Computed values

HSE06//r2SCAN+rVV10 run on hydroxylated bixbyite In2O3(111), with 3.4 bridging OH per nm², after adsorbing 1.1 HCl per nm², 1.78 nm² cell (remark: a rebuilt layer, which a real surface needn't reach) finished: highest occupied state of the slab's upper half relative to the vacuum level = -7.22 eV, lowest unoccupied eigenvalue of the upper half of the slab, aligned to the vacuum level = -4.36 eV
CCSD(T)//ωB97X-D3(BJ) run on dissociation of AsHF2 into AsHF and F in the gas phase (remark: not checked against measurements) finished: bond cleavage energy at 0 K = 4.66 eV